compound & space group & case & method & result \\
\hline
trigonal GeSi$_{3}$ & P3m1, #156 & under 0.5 GPa & GFN1-xTB (tight binding) & volume 22 Å³ per atom \\
gamma-Si$_{3}$N$_{4}$ & - & - & WC & energy relative to the P63/m structure 85.47 meV/atom \\
trigonal Zr$_{3}$STe$_{5}$ & P3m1, #156 & ε$_{biax}$ = -3% in the (0001) plane & LDA & density of states within about 0.2 eV of the Fermi level 0.368 states/eV per atom \\
L12 Fe$_{3}$Ni & - & uniaxially strained by -1% along [001] & PBE & density of states within about 0.2 eV of the Fermi level 1.292 states/eV per atom; mean Fermi velocity 2.776 10⁵ m/s; spin polarisation near the Fermi level -1.98 %; largest spin moment on one atom 2.079 μB \\